First-principles data

According to PBEsol, AlRuGa in Pmmm has a bulk modulus B0 of 144 GPa.